DFT results

ωB97M-V/SMD//B3LYP-D4 predicts that the second transition state in the aqueous cleavage of the Si-C bond of Si(OH)3-CF3 (a cluster model of a low-k film, as made or after a plasma) by F⁻ (3 further explicit waters, etchant at 1 mol/L, associative path; at this point: Si-C breaks and H transfer) has a Wiberg index of the scissile Si–C bond to the leaving group of 0.13, an intrinsic atomic orbital partial charge on the central silicon atom of 1.95 e and a charge of the departing C atom in the intrinsic atomic orbital basis of 0.35 e.

ωB97M-V/SMD//B3LYP-D4 gives the first transition state in the aqueous cleavage of the Si-C bond of SiF3-C2H5 (a cluster model of a low-k film, as made or after a plasma) by HF2⁻ (3 further explicit waters, etchant at 1 mol/L, associative path; at this point: Si-F forms) a Wiberg index of the scissile Si–C bond to the leaving group of 0.81, an intrinsic atomic orbital partial charge on the central silicon atom of 1.97 e, a charge of the departing C atom in the intrinsic atomic orbital basis of -0.74 e and a Wiberg bond index of the forming Si–F bond of 0.16.

ωB97M-V/SMD//B3LYP-D4 gives the second transition state in the aqueous cleavage of the Si-C bond of SiF3-C6H5 (a cluster model of a low-k film, as made or after a plasma) by F⁻ (3 further explicit waters, etchant at 1 mol/L, associative path; at this point: Si-O forms) a Wiberg index of the scissile Si–C bond to the leaving group of 0.71, an intrinsic atomic orbital partial charge on the central silicon atom of 1.93 e, a charge of the departing C atom in the intrinsic atomic orbital basis of -0.44 e and a Wiberg bond index of the forming Si–O bond of 0.07.

ωB97M-V/SMD//B3LYP-D4 gives the first transition state in the aqueous cleavage of the Si-C bond of Si(OH)3-C6H5 (a cluster model of a low-k film, as made or after a plasma) by F⁻ (3 further explicit waters, etchant at 1 mol/L, associative path; at this point: Si-F forms) a Wiberg index of the scissile Si–C bond to the leaving group of 0.73, an intrinsic atomic orbital partial charge on the central silicon atom of 1.81 e, a charge of the departing C atom in the intrinsic atomic orbital basis of -0.43 e and a Wiberg bond index of the forming Si–F bond of 0.19.

ωB97M-V/SMD//B3LYP-D4 predicts that the intermediate in the aqueous cleavage of the Si-C bond of Si(OH)2F-CH3 (a cluster model of a low-k organosilicate) by H3PO4 (3 further explicit waters, etchant at 1 mol/L, associative path; at this point: adduct) has a Wiberg index of the scissile Si–C bond to the leaving group of 0.79, an intrinsic atomic orbital partial charge on the central silicon atom of 1.83 e and a charge of the departing C atom in the intrinsic atomic orbital basis of -0.93 e.

ωB97M-V/SMD//B3LYP-D4 predicts that the intermediate in the aqueous cleavage of the Si-C bond of Si(CH3)(OH)2-CH3 (a cluster model of a low-k organosilicate) by F⁻ (3 further explicit waters, etchant at 1 mol/L, associative path; at this point: adduct) has a Wiberg index of the scissile Si–C bond to the leaving group of 0.78, an intrinsic atomic orbital partial charge on the central silicon atom of 1.71 e, a charge of the departing C atom in the intrinsic atomic orbital basis of -0.91 e and a Wiberg bond index of the newly formed Si–F bond of 0.42.

ωB97M-V/SMD//B3LYP-D4 gives SiF3–CH2NH2 in an aqueous environment (starting structure, before any attack on the bond at the dash) a Wiberg index of the scissile Si–C bond to the leaving group of 0.82, an intrinsic atomic orbital partial charge on the central silicon atom of 2.04 e, a charge of the departing C atom in the intrinsic atomic orbital basis of -0.60 e, a highest occupied MO energy of -9.633 eV and a lowest unoccupied MO energy (orbital may be spatially diffuse) of 0.890 eV.